Computed values

Task: estimate the HSE06 on r²SCAN geometries result for an O atom (bonded to 2 In and 3 Zn; 3.34 Å from the defect) at interstitial H (charge +1; as a hydroxyl; nearest metals Ga at 2.4 Å, Ga at 2.6 Å, Zn at 2.6 Å, Zn at 2.9 Å and Ga at 3.0 Å) in InGaZnO4 in a low-density amorphous state at 5.53 g/cm³ (remark: such values missed their lab check; a learned potential made the glass).
Answer: quadrupole coupling C_Q of ¹⁷O -1.37 MHz